Ag4TeO4S (space group P213), As substituting for O (site 2 of 2), 1 in 16 by DFT-HSE06 → calculated largest gap near E_F 0.369 eV, calculated ε(lowest unoccupied) − ε(highest occupied) 0.000 eV
CdZn6Se3Te4 (space group R3m), neutral Te-site vacancy (site 4 of 4), 42-atom cell by DFT-HSE06 → calculated largest gap near E_F 0.719 eV, calculated ε(lowest unoccupied) − ε(highest occupied) 0.719 eV
HfSnS4 (space group P3m1), neutral S-site vacancy (site 4 of 8), 48-atom cell by PBE0 → calculated largest gap near E_F 1.990 eV, calculated ε(lowest unoccupied) − ε(highest occupied) 1.990 eV
SiBi4Se7 (space group P-3m1), Ge replacing Bi (site 1 of 2), 1 in 12 by DFT-HSE06 (remark: doubtful) → calculated largest gap near E_F 0.434 eV, total spin moment m_s of the cell 1 μ_B